Simulation summary

Q: What does HLE17 give for Zr2Pt2GeSn [R3m]?
A: The electron effective mass m* is 0.88 m₀.

Q: What does HLE16 give for Ba5CaSi2O2 [Imm2]?
A: The electron effective mass m* is 0.69 m₀.

Q: What does TASK give for CdZn2SeTe2 [#156]?
A: The electron effective mass m* is 0.16 m₀.

Q: What does rev-vdW-DF2 give for PbCd4SeTe4 [#160]?
A: The electron effective mass m* is 0.20 m₀.

Q: What does r2SCAN give for Mg4SSe2Te [#160]?
A: The electron effective mass m* is 0.24 m₀.

Task: estimate the TASK result for La5NaS8 [#82].
Answer: electron effective mass m* 0.76 m₀

Task: estimate the PBEsol+U result for LiCo2GaSe4 [I-42m].
Answer: electron effective mass m* 1.84 m₀

Task: estimate the r2SCAN result for HgAs2 [#33].
Answer: electron effective mass m* 0.16 m₀